Q: What does the learned potential PET-OMATPES, at its own relaxed structure and not DFT's give for MnPd2O6 [P2/m]?
A: The volume in a learned potential, at its own relaxed structure is 10.87 Å³ per atom, the formation energy in a learned potential, at its own relaxed structures is -0.914 eV per atom and the energy above rivals in a learned potential, at its own relaxed structures is 29 meV per atom.

Task: estimate the the learned potential PET-OMATPES, at its own relaxed structure and not DFT's result for Li2NiSi [F-43m].
Answer: volume in a learned potential, at its own relaxed structure 11.24 Å³ per atom, formation energy in a learned potential, at its own relaxed structures -0.360 eV per atom and energy above rivals in a learned potential, at its own relaxed structures 31 meV per atom

Q: What does the learned potential PET-OMATPES, at its own relaxed structure and not DFT's give for Rb2Co2O5 [Fdd2]?
A: The volume in a learned potential, at its own relaxed structure is 17.72 Å³ per atom, the formation energy in a learned potential, at its own relaxed structures is -1.238 eV per atom and the energy above rivals in a learned potential, at its own relaxed structures is 161 meV per atom.

Q: What does the learned potential PET-OMATPES, at its own relaxed structure and not DFT's give for MnInSn [P4/nmm]?
A: The volume in a learned potential, at its own relaxed structure is 22.10 Å³ per atom, the formation energy in a learned potential, at its own relaxed structures is -0.099 eV per atom and the energy above rivals in a learned potential, at its own relaxed structures is -5 meV per atom.

Task: estimate the the learned potential PET-OMATPES, at its own relaxed structure and not DFT's result for Na2NiTe2 [Ibam].
Answer: volume in a learned potential, at its own relaxed structure 26.84 Å³ per atom, formation energy in a learned potential, at its own relaxed structures -0.679 eV per atom and energy above rivals in a learned potential, at its own relaxed structures 86 meV per atom

Task: estimate the the learned potential PET-OMATPES, at its own relaxed structure and not DFT's result for Lu12Ni4Si3 [Immm].
Answer: volume in a learned potential, at its own relaxed structure 21.95 Å³ per atom, formation energy in a learned potential, at its own relaxed structures -0.459 eV per atom and energy above rivals in a learned potential, at its own relaxed structures 88 meV per atom

Task: estimate the the learned potential PET-OMat, at its own relaxed structure and not DFT's result for Ho6AuSi2 [P-6].
Answer: volume in a learned potential, at its own relaxed structure 24.95 Å³ per atom, formation energy in a learned potential, at its own relaxed structures -0.560 eV per atom and energy above rivals in a learned potential, at its own relaxed structures 69 meV per atom

Task: estimate the the learned potential PET-OMat, at its own relaxed structure and not DFT's result for CsNd2Sb6 [P4mm].
Answer: volume in a learned potential, at its own relaxed structure 33.76 Å³ per atom, formation energy in a learned potential, at its own relaxed structures -0.536 eV per atom and energy above rivals in a learned potential, at its own relaxed structures 106 meV per atom

Task: estimate the the learned potential PET-MAD, at its own relaxed structure and not DFT's result for Hg5O3Br [P-1].
Answer: volume in a learned potential, at its own relaxed structure 21.03 Å³ per atom, formation energy in a learned potential, at its own relaxed structures -0.349 eV per atom and energy above rivals in a learned potential, at its own relaxed structures 42 meV per atom

Q: What does the learned potential PET-MAD, at its own relaxed structure and not DFT's give for BaPd4Si [Cmcm]?
A: The volume in a learned potential, at its own relaxed structure is 18.58 Å³ per atom, the formation energy in a learned potential, at its own relaxed structures is -0.609 eV per atom and the energy above rivals in a learned potential, at its own relaxed structures is 82 meV per atom.

Task: estimate the the learned potential PET-OMATPES, at its own relaxed structure and not DFT's result for Cs2PbNiCl6 [Fm-3m].
Answer: volume in a learned potential, at its own relaxed structure 29.22 Å³ per atom, formation energy in a learned potential, at its own relaxed structures -1.667 eV per atom and energy above rivals in a learned potential, at its own relaxed structures 28 meV per atom

Task: estimate the the learned potential PET-OMATPES, at its own relaxed structure and not DFT's result for Ba2Mn2O5 [Cmcm].
Answer: volume in a learned potential, at its own relaxed structure 14.70 Å³ per atom, formation energy in a learned potential, at its own relaxed structures -2.569 eV per atom and energy above rivals in a learned potential, at its own relaxed structures 28 meV per atom